HISS gives a (001) slab of Ru6Ta5Zr (P2/m) (t_film = 20.4 Å) (remark: doubtful: it includes the strain energy of another functional's geometry) a surface formation energy of 2.54 J m⁻².

HSE06 hybrid DFT gives a neutral O self-interstitial (O(i)) in VBa2PO7 (Cm) (33 atoms per supercell) a theoretical widest DOS gap near the Fermi level EF of 4.670 eV and a theoretical gap between the highest occupied and lowest unoccupied levels of 4.670 eV.

DFT-LDA gives a (100) slab of W5Nb4 (I4/mmm) (t_film = 9.6 Å) a theoretical E_gap of 0.00 eV.

r²SCAN+SOC predicts that a (110) slab of rock-salt plutonium arsenide (t_film = 12.2 Å) has an electronic density of states near the Fermi level (within about 0.2 eV) of 1.160 states/eV per atom, a maximum site-projected spin moment of 5.059 μB and a largest absolute orbital contribution to an atom's magnetic moment of 1.637 μB.

r2SCAN meta-GGA gives V substituting for Zr in ZrNb3O6 (R-3) (1 in 4) (remark: doubtful: the moment doesn't fit the electron count, so bands are partly filled on this k-mesh) a net μ_spin per cell of 1.222 μB and a maximum site-projected spin moment of 1.537 μB.

r2SCAN meta-GGA gives a (110) slab of MnCs2Cl6 (Fm-3m) (t_film = 3.6 Å) a magnetic moment of 0.33 μ_B/atom.

r2SCAN meta-GGA predicts that a (110) slab of potassium hexabromoosmate (C2/m) (t_film = 11.7 Å) has a maximum site-projected spin moment of 1.402 μB.

r2SCAN meta-GGA gives a neutral N interstitial in Sr6N2OF3 (C2/m) (36-atom cell) a maximum atomic displacement in the host lattice of 2.508 Å.

DFT (PBEsol) predicts that neutral Mo on the W site (Mo(W)) in a sheet of MoWSeTe3 (36-atom cell, μi = μi(pure element)) has a formation energy E_f of -0.53 eV.

r²SCAN+D3(BJ)+SOC gives a (001) slab of InNaSi2O6 (C2/c) (t_film = 10.3 Å) an ionization potential (IP) of 5.94 eV.

rVV10 gives ordered WTe0.75Se2.25 (P1) a formation energy from the elements of -0.10 eV/atom.

HSE06 hybrid DFT predicts that N-site S (S(N)) in Ti3GeN2 (P63/mmc) (on 1 of 16 sublattice sites) has a substitutional energy of 2.68 eV.

r²SCAN+rVV10 gives a (100) slab of Sn2CuPdLa (P4/nmm) (t_film = 6.7 Å) a surface formation energy of 1.32 J m⁻².

DFT (PBEsol) gives a neutral Al vacancy (site 1 of 2) in GaAl3N4 (P-4m2) (32-atom cell) (remark: doubtful) a net μ_spin per cell of 0.375 μB and a maximum site-projected spin moment of 0.068 μB.

SevenNet-l3i5 (machine-learned potential) predicts that a neutral Mn vacancy defect (Vac(Mn)) in Fe4MnTi (F-43m) (24-atom cell, μi = μi(pure element)) has a formation energy E_f of 1.91 eV.

HSEsol gives a (100) film of InCo2Hf2 (roughly 7 angstroms thick, using the ordered phase's crystallographic axes, outermost cobalt atoms replaced by nickel) a WF of 3.94 eV.